DFT results

According to r²SCAN, LiPr2OsO6 (P21/c) (at 600 K) has a median phonon mean free path for heat conduction of 16 nm, a thermal-conductivity-weighted median phonon group velocity of 2.6 km s⁻¹ and a median relaxation time τ of the heat carriers of 4.7 ps.
According to r²SCAN+rVV10, Zn2CdMg2Te5 (I-4m2) (temperature: 300 K) has a median phonon mean free path for heat conduction of 83 nm, a thermal-conductivity-weighted median phonon group velocity of 1.7 km s⁻¹ and a median relaxation time τ of the heat carriers of 57 ps.
According to r²SCAN, MoLa6O12 (R-3) (temperature: 600 K) has a median phonon mean free path for heat conduction of 19 nm, a thermal-conductivity-weighted median phonon group velocity of 2.7 km s⁻¹ and a median relaxation time τ of the heat carriers of 5.3 ps.
At the r²SCAN level, Hf7Ca2O16 (R-3) (temperature: 600 K) shows a median phonon mean free path for heat conduction of 17 nm, a thermal-conductivity-weighted median phonon group velocity of 3.2 km s⁻¹ and a median relaxation time τ of the heat carriers of 4.4 ps.